Calculations on CaMgSeS (Amm2) with r2SCAN (remark: doubtful: the cell and its end members may not have kept one structure) yield an energy of mixing from CaMgS2 and CaMgSe2 in the Cmcm structure of 17.35 meV/atom.